Simulation summary

r2SCAN predicts that Pd12CuAu6 [R-3] has a smallest palladium–palladium separation d_min of 2.74 Å, a NN Pd–Cu separation of 2.75 Å and a NN Pd–Au separation of 2.80 Å.

r²SCAN+U gives SrNpF6 [Fm-3m] a NN Np–F separation of 2.17 Å and a NN Sr–F separation of 2.42 Å.

r2SCAN gives Co4NiPt5 [P4/mmm] a NN Co–Pt separation of 2.63 Å and a NN Ni–Pt separation of 2.64 Å.

r2SCAN gives Sc4Pd4Pt5 [I4/m] a NN Sc–Pd separation of 2.71 Å and a NN Sc–Pt separation of 2.72 Å.